Task: estimate the vdW-DF-cx result for ordered Ba0.5Ca1.5LaN2 (Pm, #6).
Answer: density of states within about 0.4 eV of the Fermi level 0.253 states/eV per atom

Task: estimate the r²SCAN+rVV10 result for N_O in Sn2OF5 (C2/m, #12) (1 in every 4 substituted) (remark: doubtful: it includes the strain energy of another functional's geometry).
Answer: substitution energy 4.55 eV

Q: What does LDA give for the (110) surface of RhAu2Zn3 (P4/mmm) (6.4 Å film) (remark: doubtful)?
A: The density of states within about 0.2 eV of the Fermi level is 0.325 states/eV per atom.

Task: estimate the MS-B86bl result for a sheet of TiSn3S2Se6 (Cm, #8) (1-layer-thick film) (remark: doubtful: it includes the strain energy of another functional's geometry).
Answer: formation energy -0.51 eV per atom